Simulation summary

Hf2Si3N5 [I4/mmm, no. 139] by PBE (remark: doubtful: it includes the strain energy of another functional's geometry) -> heat of formation -0.54 eV/atom